When the (100) facet of CePd2Si2 (I4/mmm) (4.1 Å slab) is calculated with PBEsol, the net spin moment is 0.15 μ_B/atom. When neutral interstitial Bi in NiIn6Bi2 (P31m) (cell size N_atoms = 27) is calculated with PBEsol (remark: doubtful: the cell, or its vacuum, may be too small for this result), the largest host-atom relaxation distance is 2.008 Å. We ran LDA on the (10-10) facet of Y3RhPd2Sn3 (P-62m) (13.0 Å slab) (remark: doubtful: it includes the strain energy of another functional's geometry) and found that its surface energy is 1.61 J m⁻². When the (100) surface of CsCuF3 (I4/mcm) (6.5 Å film) is calculated with r²SCAN+SOC (remark: doubtful), the mean density of states in a window of roughly ±0.2 eV centred on EF is 0.225 states/eV per atom. We ran optB88-vdW on a neutral S antisite on the Cl site in AlSCl (P21/m) (48-atom supercell, referenced to the pure elements) (remark: doubtful: it includes the strain energy of another functional's geometry) and found that its E_f is 2.64 eV. We ran r2SCAN on MgTi2FeIr2Ga2 (P-4m2) and found that its length of lattice vector a is 4.290 Å and its unit cell dimension c is 6.243 Å. When a neutral Fe vacancy (site 1 of 2) in tavorite LiFeSO4F (P-1) (cell size N_atoms = 32) is calculated with r²SCAN+rVV10 (remark: doubtful: the moment doesn't fit the electron count, so bands are partly filled on this k-mesh), the theoretical largest energy gap near the Fermi level is 1.882 eV and the theoretical energy separation between the highest filled and lowest empty states is 0.000 eV. When the (010) facet of ordered AlP0.25As0.25Sb0.5 (Cm) (10.4 Å slab) is calculated with HSEsol, the theoretical lowest direct bandgap is 1.396 eV. We ran r²SCAN+D3(BJ) on the (001) facet of Sr2Ga3 (Cmcm) (4.3 Å slab) and found that its E_vac − EF is 2.59 eV. When a neutral N vacancy in Al4NP2As (Pmm2) (cell size N_atoms = 32) is calculated with DD-r²SCANH (remark: doubtful: the run may have ended in a false, metastable or unconverged electronic or spin state), the theoretical largest energy gap near the Fermi level is 0.962 eV, the theoretical energy separation between the highest filled and lowest empty states is 0.000 eV, the total spin magnetic moment of the cell is 0.500 μ_B and the maximum local spin moment is 0.070 μ_B. We ran r2SCAN on the (010) facet of LaN2 (C2/c) (8.2 Å slab) and found that its E_vac − EF is 2.32 eV. When a neutral Mn vacancy in Mn2Cr3FeO8 (R-3m) (28-atom cell) is calculated with HSE06, the total spin magnetic moment of the cell is 11 μ_B and the maximum local spin moment is 4.197 μ_B.